{"compound": "hexagonal CmHTe", "space_group": "P-6m2, no. 187", "method": "r²SCAN shifted to the HSE06 gap", "refractive index at 589 nm (across c)": 3.33, "refractive index at 589 nm (along c)": 3.49}
{"compound": "tetragonal Cu2CdI4", "space_group": "P-42m, no. 111", "method": "r²SCAN+rVV10 shifted to the HSE06 gap", "refractive index at 589 nm (across c)": 2.35, "refractive index at 589 nm (along c)": 2.34}